Relaxed structures from a DFT study of a free-standing (010) film of 10 cation layers cut from β (C2/m) Ga2O3; indexed on a 12.2 × 3.0 × 5.8 Å cell, with 2 NH3 taken up on each face per 69 Å² cell

They can include metastable forms, forms that only their symmetry keeps from distorting, and reference structures, such as a clean host or a free molecule. Many lattices were held, and may come from another functional. Learned potentials proposed many of the starting structures, and made any amorphous part.

A film (40 Ga, 12 H, 4 N and 60 O atoms), relaxed in r2SCAN+rVV10:
116
Lattice="5.8131 0 0 2.8975 11.8942 0 0 0 32.2" pbc="T T F"
H 3.996 3.929 7.006
H 2.395 0.61 7.344
H 6.217 11.116 7.365
N 4.353 4.033 7.949
N 5.75 11.816 7.934
H 4.874 4.914 8.035
H 4.99 3.231 8.191
O 5.6 1.831 9.046
H 1.691 6.004 9.028
O 2.955 9.964 9.081
Ga 4.013 0.953 9.186
O 2.675 5.915 9.232
O 5.901 6.072 9.174
O 5.987 9.574 9.232
Ga 4.55 10.781 9.168
O 2.613 2.187 9.283
Ga 3.007 3.99 9.479
Ga 5.758 7.833 9.639
Ga 1.063 1.883 10.463
Ga 7.593 9.974 10.533
O 1.451 3.895 10.699
Ga 5.808 5.02 10.75
O 7.113 11.83 10.714
O 4.403 11.887 10.663
Ga 2.887 6.916 10.832
O 4.207 4.131 10.879
O 4.447 7.836 10.937
O 7.218 8.009 10.862
Ga 4.313 1.03 12.219
O 5.934 1.915 12.16
O 2.755 9.97 12.212
Ga 4.37 10.863 12.209
O 2.798 2.1 12.315
O 5.858 5.957 12.339
O 5.891 9.798 12.344
Ga 3.013 4.014 12.426
O 2.818 5.935 12.375
Ga 5.681 7.881 12.48
Ga 1.348 1.894 13.702
Ga 7.344 10.014 13.729
O 4.397 11.875 13.75
O 4.303 0.038 13.77
O 1.573 3.88 13.814
O 4.223 4.001 13.907
Ga 5.823 4.889 13.854
Ga 2.865 6.996 13.893
O 4.463 7.888 13.938
O 7.116 8.008 13.859
Ga 4.351 1.084 15.287
O 5.963 1.965 15.25
O 2.771 2.073 15.332
O 5.933 9.831 15.333
O 2.745 9.947 15.256
Ga 4.356 10.829 15.265
Ga 3.003 4.045 15.426
O 5.858 5.907 15.387
O 2.843 5.969 15.412
Ga 5.709 7.839 15.433
O 4.309 0.042 16.812
Ga 1.351 1.905 16.773
Ga 7.355 10.005 16.767
O 4.408 11.875 16.787
O 1.583 3.877 16.868
O 4.204 3.985 16.949
Ga 5.816 4.866 16.913
Ga 2.895 7.014 16.935
O 4.507 7.897 16.944
O 7.132 8.012 16.866
Ga 4.344 1.06 18.346
O 5.944 1.949 18.293
O 5.948 9.836 18.341
O 2.788 9.956 18.262
Ga 4.386 10.848 18.307
O 2.781 2.069 18.385
O 5.864 5.912 18.43
O 2.855 5.969 18.45
Ga 3.006 4.055 18.498
Ga 5.721 7.83 18.471
Ga 7.384 9.963 19.72
O 1.536 0.014 19.825
Ga 1.34 1.936 19.773
O 1.556 3.849 19.884
O 7.174 8.045 19.856
O 7.206 11.886 19.861
O 4.233 4.034 20.04
Ga 5.853 4.92 19.98
Ga 2.882 6.98 19.99
O 4.497 7.874 19.987
O 5.959 1.818 21.321
O 5.846 9.834 21.337
O 2.805 10.008 21.263
Ga 4.358 0.929 21.45
Ga 4.364 10.928 21.368
O 2.902 2.054 21.501
O 2.848 5.957 21.537
O 5.951 6.014 21.486
Ga 3.291 4.066 21.737
Ga 5.472 7.869 21.667
Ga 7.307 10.011 22.56
Ga 1.346 1.959 22.721
O 1.74 3.762 22.916
O 1.679 0.035 22.968
Ga 6.153 4.996 23.014
Ga 2.701 7.062 23.031
O 7.077 8.269 22.967
O 7.163 11.771 23.025
O 4.296 7.878 23.119
O 4.566 4.119 23.154
H 5.561 11.84 23.171
H 5.176 2.718 24.01
H 5.292 1.035 24.165
N 5.813 1.917 24.251
N 1.501 6.028 24.266
H 6.847 6.728 24.835
H 1.958 5.34 24.856
H 6.17 2.02 25.194

A film (40 Ga, 12 H, 4 N and 60 O atoms), relaxed in r2SCAN+rVV10:
116
Lattice="5.8131 0 0 2.8975 11.8942 0 0 0 32" pbc="T T F"
H 2.508 0.536 7.024
H 6.262 11.025 7.2
H 4.596 4.819 7.563
O 4.2 3.946 7.675
N 5.782 11.77 7.698
H 0.521 1.388 8.097
H 5.479 2.729 8.388
N 5.728 1.81 8.797
H 1.744 6.008 8.794
O 2.941 10.037 8.848
Ga 4.023 0.918 8.932
O 2.722 5.938 9.023
O 5.937 6.067 8.956
O 6.006 9.563 9.027
Ga 4.577 10.754 8.974
O 2.69 2.167 9.131
Ga 3.116 4.004 9.167
Ga 5.786 7.81 9.42
Ga 7.602 9.972 10.324
Ga 1.27 1.91 10.436
O 1.533 3.919 10.508
Ga 5.84 5.004 10.499
O 7.144 11.839 10.482
O 4.431 11.869 10.467
Ga 2.912 6.923 10.606
O 4.254 4.09 10.654
O 4.463 7.867 10.713
O 7.241 8.02 10.655
Ga 4.321 1.029 11.99
O 5.937 1.92 11.984
O 2.762 2.072 12.049
O 2.759 9.974 12.004
Ga 4.379 10.847 12.014
O 5.871 5.95 12.1
O 5.906 9.798 12.135
Ga 2.998 4.025 12.151
O 2.844 5.945 12.15
Ga 5.697 7.871 12.251
O 4.297 0.044 13.546
Ga 1.34 1.893 13.533
Ga 7.343 10.012 13.516
O 4.394 11.872 13.548
O 1.571 3.872 13.584
Ga 5.807 4.874 13.606
O 7.122 8.003 13.645
O 4.206 3.976 13.655
Ga 2.874 6.996 13.667
O 4.472 7.889 13.71
O 2.74 9.945 15.041
Ga 4.342 1.076 15.071
O 5.948 1.966 15.059
O 2.756 2.062 15.104
O 5.847 5.888 15.149
O 5.931 9.826 15.118
Ga 4.354 10.821 15.059
Ga 2.996 4.041 15.183
O 2.841 5.962 15.184
Ga 5.712 7.823 15.204
Ga 7.347 9.995 16.548
O 4.3 0.035 16.595
Ga 1.345 1.9 16.574
O 1.58 3.869 16.645
O 7.127 8 16.644
O 4.402 11.87 16.579
O 4.194 3.972 16.715
Ga 5.807 4.852 16.678
Ga 2.892 7.004 16.708
O 4.505 7.885 16.716
O 2.78 9.944 18.043
Ga 4.338 1.051 18.13
O 5.935 1.944 18.087
O 5.941 9.823 18.12
Ga 4.379 10.835 18.094
O 2.773 2.059 18.164
O 5.855 5.896 18.199
O 2.849 5.96 18.226
Ga 5.715 7.814 18.244
Ga 2.998 4.048 18.267
Ga 7.374 9.95 19.5
O 1.528 0.003 19.609
Ga 1.338 1.927 19.564
O 7.165 8.032 19.635
O 7.197 11.874 19.641
O 1.552 3.841 19.664
O 4.224 4.022 19.813
Ga 5.845 4.906 19.752
Ga 2.874 6.969 19.768
O 4.49 7.862 19.762
O 2.797 9.996 21.043
O 5.947 1.808 21.105
O 5.837 9.822 21.118
Ga 4.348 0.918 21.229
Ga 4.356 10.917 21.152
O 2.887 2.04 21.274
O 2.839 5.945 21.313
O 5.942 6 21.259
Ga 5.464 7.856 21.442
Ga 3.28 4.054 21.508
Ga 7.299 9.999 22.34
Ga 1.333 1.948 22.505
O 1.731 3.75 22.692
O 7.07 8.258 22.747
O 1.67 0.024 22.752
Ga 6.142 4.982 22.787
Ga 2.692 7.048 22.809
O 7.153 11.76 22.805
O 4.555 4.104 22.927
O 4.289 7.862 22.896
H 5.552 11.83 22.954
H 5.162 2.709 23.787
H 5.278 1.025 23.947
N 5.799 1.908 24.033
N 1.488 6.014 24.042
H 1.944 5.325 24.632
H 6.833 6.714 24.609
H 6.153 2.014 24.976

A film (40 Ga, 12 H, 4 N and 60 O atoms), relaxed in r2SCAN+rVV10:
116
Lattice="5.8131 0 0 2.8975 11.8942 0 0 0 31.7" pbc="T T F"
H 2.525 0.551 6.995
H 6.278 11.04 7.173
H 4.607 4.831 7.525
O 4.211 3.958 7.638
N 5.797 11.785 7.67
H 0.533 1.399 8.073
H 5.493 2.742 8.36
N 5.74 1.823 8.771
H 1.757 6.022 8.76
O 2.953 10.053 8.818
Ga 4.034 0.933 8.906
O 5.951 6.082 8.925
Ga 4.59 10.769 8.945
O 2.735 5.952 8.989
O 6.019 9.578 8.997
O 2.7 2.182 9.101
Ga 3.129 4.018 9.131
Ga 5.8 7.825 9.388
Ga 7.616 9.988 10.296
Ga 1.282 1.924 10.41
O 4.443 11.884 10.438
O 1.546 3.934 10.479
Ga 5.853 5.019 10.468
O 7.157 11.854 10.457
O 4.267 4.102 10.618
Ga 2.925 6.937 10.572
O 7.255 8.035 10.624
O 4.477 7.879 10.682
Ga 4.334 1.043 11.968
O 5.951 1.932 11.96
O 2.774 2.083 12.019
O 2.772 9.99 11.977
Ga 4.393 10.863 11.987
Ga 3.009 4.036 12.113
O 2.857 5.956 12.114
O 5.885 5.963 12.07
O 5.919 9.813 12.106
Ga 5.711 7.885 12.221
O 4.31 0.059 13.525
Ga 1.352 1.901 13.512
Ga 7.354 10.027 13.49
O 4.405 11.882 13.524
O 1.584 3.882 13.556
O 4.221 3.982 13.614
Ga 5.819 4.884 13.573
Ga 2.885 7.008 13.63
O 7.134 8.017 13.613
O 4.483 7.9 13.679
O 5.962 1.977 15.042
O 2.746 9.957 15.019
Ga 4.361 10.831 15.036
Ga 4.354 1.088 15.055
O 2.765 2.07 15.078
Ga 3.006 4.046 15.135
O 5.861 5.897 15.117
O 2.853 5.968 15.142
O 5.939 9.838 15.091
Ga 5.722 7.834 15.172
Ga 7.349 10.008 16.528
O 4.313 0.052 16.583
Ga 1.354 1.903 16.565
O 1.596 3.879 16.622
Ga 5.82 4.861 16.645
O 7.132 8.005 16.609
O 4.406 11.875 16.558
O 4.212 3.972 16.658
Ga 2.897 7.012 16.665
O 4.512 7.885 16.681
O 2.775 9.942 18.022
Ga 4.354 1.064 18.127
O 5.953 1.967 18.087
O 2.777 2.066 18.144
O 5.938 9.826 18.087
Ga 4.373 10.835 18.071
Ga 3.009 4.048 18.188
O 5.864 5.89 18.175
O 2.853 5.961 18.177
Ga 5.717 7.816 18.21
Ga 7.36 9.958 19.479
Ga 1.352 1.913 19.587
O 7.153 8.03 19.594
O 4.401 11.887 19.586
O 7.187 11.879 19.63
O 1.587 3.866 19.681
O 4.223 4.017 19.74
Ga 5.84 4.906 19.732
Ga 2.865 6.98 19.714
O 4.487 7.853 19.723
O 2.781 9.963 21.018
O 5.906 1.846 21.082
O 5.815 9.808 21.077
Ga 4.332 10.906 21.129
Ga 4.321 0.93 21.232
O 2.815 2.015 21.221
O 5.914 5.989 21.243
Ga 3.079 4.025 21.291
O 2.815 5.96 21.262
Ga 5.455 7.855 21.404
Ga 7.27 10.018 22.312
Ga 1.231 1.931 22.569
O 1.66 3.767 22.599
O 7.051 8.265 22.704
O 4.523 11.892 22.711
Ga 6.14 5.016 22.794
Ga 2.668 7.074 22.756
O 7.12 11.762 22.775
N 4.434 4.125 22.929
O 4.305 7.789 22.882
H 5.501 11.822 22.939
H 4.681 3.206 23.34
H 3.827 4.549 23.628
N 7.275 6.057 24.03
O 5.963 1.992 24.063
H 5.568 1.118 24.177
H 6.794 6.803 24.527
H 1.837 5.397 24.705
